Computed values

Calculations on an iron–hafnium defect pair (Fe_Ga–Hf_Ga) in monoclinic gallia (charge +1, spin 5/2, on the Ga site with 6 O at a mean 2.00 Å and the Ga site with 6 O at a mean 2.00 Å, about C1 symmetry, nucleus: Ga with 4 O at 1.83 to 1.86 Å, 3.29 Å from the atom with the most spin) with HSE06 (remark: the isotropic part lacks core polarization) yield a ⁶⁹Ga principal hyperfine coupling constant (smallest in magnitude) of 4.22 MHz, an intermediate-magnitude principal value of the ⁶⁹Ga hyperfine tensor of 4.81 MHz and a ⁶⁹Ga principal hyperfine coupling constant (largest in magnitude) of 7.01 MHz.

Calculations on the etch reaction CuCl(s) + CH3OH(g) → Cu(OCH3)(g) + HCl(g) of bulk solid CuCl in F-43m with rev-vdW-DF2//r2SCAN+rVV10 (remark: only r2SCAN+rVV10 has a lab check's verdict) yield an energy of the overall reaction per atom removed of 3.39 eV.